{"compound": "Sr2HfSnS6", "space_group": "C2/m", "system": "at a pressure of 1.5 GPa", "method": "PBEsol", "calculated band gap [eV]": 0.00}
{"compound": "K2ReF4Cl2", "space_group": "P4/mmm", "system": "at a pressure of 1.5 GPa", "method": "vdW-DF-cx", "magnetic moment [μB per atom]": 0.31}